Computed values

We ran r²SCAN on Ba2In5AlGa2 (space group P-4m2) and found that its volume is 27 Å³ per atom.
We ran r²SCAN on Bi_Ti (site 6 of 7) in rhombohedral HfTi₇C₄N₄ (space group R3m) (with 14.3% bismuth) (remark: doubtful) and found that its density of states within about 0.4 eV of the Fermi level is 0.187 states/eV per atom.
When V_Si (q = 0) in tetragonal Tl₂HgSiTe₄ (space group I4̄2m) (pure-element reservoirs, 32-atom supercell) is calculated with HSE06 (remark: doubtful: it includes the strain energy of another functional's geometry), the formation energy is 2.0 eV.
When orthorhombic Fe₅As₄ (space group Imm2) is calculated with r²SCAN, the volume is 15 Å³ per atom.
We ran AM05 on Au_Hg (site 2 of 2) in trigonal CdHgTe₂ (space group P3m1) (1 of 8 replaced) (remark: doubtful: it includes the strain energy of another functional's geometry) and found that its substitution energy is 0.7 eV.
When Inᵢ (q = 0) in trigonal InBi₄Se₇ (space group P3̄m1) (pure-element reservoirs, 36-atom supercell) is calculated with r2SCAN+D3(BJ), the formation energy is 0.6 eV.
We ran PBEsol on the (11-20) surface of HfAuN (space group R-3m) (10.5 Å film) and found that its ionization energy is 4.0 eV.
When the (100) surface of tetragonal Mn₂FeCo (space group I4/mmm) (film 3.4 angstroms in thickness) is calculated with PBEsol, the surface energy is 3.3 J/m².
When I_S (site 1 of 3) in trigonal TiPt₄S₃Se₇ (space group P3m1) (1 of 9 replaced) is calculated with r²SCAN, the density of states within about 0.4 eV of the Fermi level is 0.264 states/eV per atom.
We ran LDA on the (010) surface of ScIn2N3 (space group Immm) (11.6 Å film) and found that its electron affinity is 3.8 eV.
When the (110) surface of tetragonal Hf₂ZrC₃ (space group I4/mmm) (film 4.6 angstroms in thickness) is calculated with PBEsol, the surface energy is 2.0 J/m².
We ran MS-PBEl on SnSi6C (space group P3m1) (remark: doubtful) and found that its density of states within about 0.4 eV of the Fermi level is 0.135 states/eV per atom.
When Si_As in tetragonal La₂Ir₄AsP₃ (space group P4̄m2) (1 of 4 replaced) is calculated with r²SCAN, the lattice constant a is 4.208 Å, the lattice constant c is 9.774 Å, the mean distance from the doped site to its 4 nearest neighbours is 2.372 Å and the change in volume per atom is -0.471 %.
We ran DD-RSH-CAM on N_O (site 3 of 5) in monoclinic Lu₂TiSiO₇ (space group Cm) (1 of 21 replaced) and found that its theoretical gap between filled and empty levels is 4.132 eV, its net spin moment of the cell is 1 μB and its largest spin moment on one atom is 0.601 μB.
We ran LAK on Oᵢ (q = 0) in monoclinic YAlGe₂O₇ (space group C2) (pure-element reservoirs, 33-atom supercell) (remark: doubtful: it includes the strain energy of another functional's geometry) and found that its formation energy is 1.4 eV.
When Zr_In (q = 0) in Heusler ZrAu₂In (space group Fm3̄m) (pure-element reservoirs, 32-atom supercell) is calculated with r2SCAN+D3(BJ)-ATM, the formation energy is 0.1 eV.
When orthorhombic SiCN₂ (space group Pmn2₁) is calculated with RPA@r2SCAN, the formation energy is 0.0 eV per atom.
When the (101̄0) surface of trigonal MgYAl₄ (space group P3̄m1) (film 14.3 angstroms in thickness) is calculated with PBEsol, the theoretical band gap is 0.0 eV.
We ran BEEF-vdW on P_N (q = 0) (site 2 of 2) in orthorhombic Ga₂Al₂N₃P (space group Cmm2) (pure-element reservoirs, 32-atom supercell) (remark: doubtful: it includes the strain energy of another functional's geometry) and found that its formation energy is 1.6 eV.
We ran PBEsol on the (100) surface of monoclinic MoRu₆ (space group C2/m) (film 8.4 angstroms in thickness) and found that its density of states within about 0.2 eV of the Fermi level is 1.116 states/eV per atom.
When the (010) surface of monoclinic SrTlO₂Br (space group P2₁/m) (film 4.4 angstroms in thickness) is calculated with HSE06, the theoretical smallest direct gap is 3.963 eV.
We ran LDA on Cd_In (next to 4 Ga and 8 In) in tetragonal In₆GaBi (space group P4/mmm) (1 of 24 replaced) (remark: doubtful: it includes the strain energy of another functional's geometry) and found that its substitution energy is 0.0 eV.
We ran HSE06 on the (110) surface of Ag2SiAs2 (space group I-42d) (12.0 Å film) and found that its electron affinity is 3.8 eV.
We ran r²SCAN on tetragonal Ga₂Al₅Sb₇ (space group I4̄m2) and found that its lattice constant a is 4.367 Å and its lattice constant c is 43.12 Å.
When rhombohedral ScIn₃GaN₅ (space group R3m) is calculated with PET-OMat-S (machine-learned potential), the bulk modulus is 128 GPa.
When rhombohedral SrTl₂O₂ (space group R3̄m) is calculated with rVV10, the theoretical band gap is 1.5 eV.
We ran HSE12 on Bi_Sb (site 2 of 4) in rhombohedral In₃Ga₂PSb₄ (space group R3m) (1 of 16 replaced) and found that its density of states within about 0.4 eV of the Fermi level is 0.048 states/eV per atom.
We ran PBEsol on triclinic Sn₂SiGe₃Se₁₂ (space group P1) and found that its electron effective mass is 0.23 electron masses.
We ran LDA on V_Ba (q = 0) (16-fold site) in hexagonal Ba₄SrGaAl₅ (space group P6̄m2) (supercell of 44 atoms) and found that its density of states within about 0.4 eV of the Fermi level is 0.685 states/eV per atom.
We ran r²SCAN on the (101̄0) surface of trigonal Ba₂Ag (space group P3̄m1) (film 16.4 angstroms in thickness) and found that its work function is 2.2 eV.
We ran PBEsol on the (001) surface of SnS (space group P212121) (19.4 Å film) and found that its electron affinity is 3.8 eV. Experimentally, SnS (Pnma) has an electron affinity of 3.65 eV (single crystal, 300 K, XPS and IPES).
We ran r²SCAN on V_Ca (q = 0) (4-fold site) in orthorhombic Ca₃TaN₃ (space group Cmcm) (supercell of 28 atoms) and found that its theoretical widest gap near the Fermi level is 0.656 eV and its theoretical gap between filled and empty levels is 0.656 eV.